DFT results

compound; space group; case; method; result
GaMn₂Nb; No. 225; spins alternating (110) planes; HSE06; mean atomic volume 15.5 Å³ per atom
NbSi₂C₃; No. 156; -; SevenNet-0 (machine-learned potential); "modulus of rigidity (Hill average) 73.76 GPa; VRH Young's modulus 197.7 GPa; stiffness matrix element C11 326.9 GPa; stiffness matrix element C12 139.3 GPa; stiffness matrix element C13 134.8 GPa; stiffness matrix element C33 392.8 GPa"
Sn₃CuAg₈; No. 156; at 0.5 GPa; r2SCAN+D3(BJ); "mass per unit volume 9.464 g/cm3; mean nearest-neighbour distance 2.837 Å; shortest Cu–neighbor distance in the first coordination shell 2.625 Å; longest center-to-vertex distance in the Cu coordination polyhedron 2.631 Å; ΔV/V0 -0.732 %"
PtIrRh₆; No. 123; -; HSE06; density of states within about 0.2 eV of the Fermi energy 0.764 states/eV per atom